formula  system  method  remark  standard deviation over samples of the minimum E_form plus long-range migration barrier, charge state +1 [eV]
H interstitial defect in amorphous InGaZnO₄, cooling rate = 3 K/ps  E_F at the CBM, referenced to ½H₂  DD-PBE0  a learned potential made the glass; the activation energy is too high, to judge by measurements  0.07